Calculated properties

HfZrO4 [Pc], S on O's site, polar orthorhombic phase, Hf and Zr in alternate (001) planes, charge 0, on the O site with 2 Hf at 2.04 to 2.14 Å and 1 Zr at 2.17 Å
functional: r²SCAN
remark: such values missed their lab check, which had only other elements; the frozen core may make Hf's shifts 10 to 20% too large
initial-state ΔE_B(Hf 4f), defective minus perfect crystal, for a single atom 2.4 Å from the defect centre (lower signed value of 2 site types there): -0.25 eV
initial-state chemical shift of the hafnium 4f binding energy, referenced to the perfect lattice, for the atom with the higher value of 2 distinct kinds lying 2.4 Å from the centre of the defect: -0.14 eV

amorphous SiO2 with 4.1 F per nm², etch step (*O)SiF3 + CF2(g) → SiF3-CF2-*O (CF2 inserting into the Si-O back bond; once the site has reacted with 1 HF), at a site with one Si that starts bonded to F at 1.56, F at 1.57, F at 1.57 and O at 1.61 Å, whose 1.61 Å bond breaks, 1.45 nm² cell
functional: transition-state theory on HSE06-D3(BJ)//r²SCAN+rVV10 with a CCSD(T) cluster correction
remark: r2SCAN+rVV10 missed its lab check on barriers; one patch of a glass that a learned potential made; one site of one small amorphous model; the surface is metastable, as it has a lower form
log₁₀[r(1 Torr, 25 °C)/s⁻¹] for reaction from the gas phase (r per free site): -14.1
log₁₀[r(1 Torr, 250 °C)/s⁻¹] for reaction from the gas phase (r per free site): -8.0
log₁₀[r(1 Torr, 600 °C)/s⁻¹] for reaction from the gas phase (r per free site): -4.6
base-10 logarithm of the first-order rate constant in s⁻¹ for reaction of the adsorbed reactant at 25 °C: -6.1
base-10 logarithm of the first-order rate constant in s⁻¹ for reaction of the adsorbed reactant at 250 °C: 0.6

O-vacancy defect in an a-Ga-Zn-O film composition of Ga:Zn = 5:1 (atomic), mean over sites
functional: HSE06 (relaxed in HSE06)
remark: a learned potential made the glass; not checked against measurements; the RPA puts such levels lower in energy
(0/2+) thermodynamic transition level below the conduction band edge: 0.53 eV
E_C − ε(+2/0) after any downhill hop in each charge state: 0.45 eV
ε(+2/0) below the CBM, with both charge states at the same site: 0.71 eV

polar Pca2₁ orthorhombic Hf₀.₅Zr₀.₅O₂, (001) film at +2% biaxial strain, one quasi-random Hf16Zr16O64 cell
functional: r²SCAN
remark: not checked against measurements
average low-frequency dielectric constant at constant strain: 26.4
ε_zz^S (static, z along the film normal): 26.9
mean optical dielectric constant: 4.86
static dielectric tensor component ε_11 at fixed strain, with 1 along the long axis a: 21.5
static relative permittivity ε_r along the b axis at constant strain: 30.6
low-frequency dielectric constant along [001], the polar axis, at constant strain: 26.9

dissociation step *CCCCC → *CCCC + *C on the (111) facet of Rh
functional: harmonic transition-state theory on r²SCAN+rVV10//rev-vdW-DF2
remark: the same calculation in rev-vdW-DF2 missed its lab check on barriers; the slab's lower magnetic state isn't used
200 °C forward rate constant, log10(k/s⁻¹): 1.1
300 °C forward rate constant, log10(k/s⁻¹): 3.1
400 °C forward rate constant, log10(k/s⁻¹): 4.5
log10 k_b (s⁻¹ per site, unit coverages) at 300 °C: 0.2

alpha-GaN, Ir-on-Ga substitution, net spin 0 μB at charge +2 and 1 μB at charge +1
functional: HSE06
remark: from an extrapolated curve; such barriers missed their lab check, and real ones can be far lower
classical electron capture barrier at charge +2 from the configuration coordinate diagram: 0.57 eV

the gas-phase dissociation MoOClI⁺ → MoClI⁺ + O
functional: ωB97M-V//ωB97X-D3(BJ)
remark: not checked against measurements
dissociation energy (T = 0 K): 5.90 eV

isolated slab with 7 metal-atom layers built from bulk P21/c ZrO₂ in the (001) orientation, bare
functional: r²SCAN+rVV10
remark: not checked against measurements
ECoN in cation layer 1 from the surface (mean of both sides): 4.9
ECoN in cation layer 2 from the surface (mean of both sides): 6.3
ECoN in cation layer 3 from the surface (mean of both sides): 6.6
ECoN in cation layer 4 from the surface (mean of both sides): 6.6

one Pd atom on free-standing monolayer 1T-HfSe2 with two Se vacancies, one in each face and as close as they can be, where it lands
functional: r²SCAN+rVV10
QTAIM charge of Pd: -0.90 e
atomic moment of palladium by Hirshfeld analysis: 0.00 μ_B
net spin moment: 0 μ_B
shortest Pd-Hf distance: 2.64 Å

AlH(CH₃)Cl/Al₃Ti(110) (Al-terminated)
functional: rev-vdW-DF2
remark: some starts fell apart, so it may be short-lived
adsorption-induced change in zero-point energy: 0.02 eV
q_ads (Bader): -1.02 e
ΔΦ upon adsorption (1 adsorbate per 1.4 nm²): 0.22 eV
wavenumber of the stiffest harmonic adsorbate mode: 3003 cm⁻¹

pre-reactive complex of the abstraction In(CH₃)₃ + CH₃ → In(CH₂)(CH₃)₂ + CH₄ in the gas phase, doublet
functional: r²SCAN-D4//ωB97X-D3(BJ)
remark: not checked against measurements
relative enthalpy ΔH at 298 K (isolated reactants taken as zero): -21.6 kJ mol⁻¹

bare TiN(100), reaction BuCN → C5H8N* + H* (by C-H scission, with the H going to the surface's N; BuCN = pentanenitrile), 1.16 nm² cell, gas at 10 Pa
functional: transition-state theory on rev-vdW-DF2//r²SCAN+rVV10
remark: this method missed its lab check on sticking probabilities; with estimated vibrations
log10 of the first-order rate constant for reaction of the adsorbed species, in s⁻¹, at 250 °C: 2.7